We ran GFN1-xTB (tight binding) on InGaAlAs3 (P3m1) and found that its volume per atom is 23.8 A^3/atom.
When WMoO6 (P4mm) (at 3 GPa) is calculated with SevenNet-0 (machine-learned potential), the volume per atom is 14.3 A^3/atom.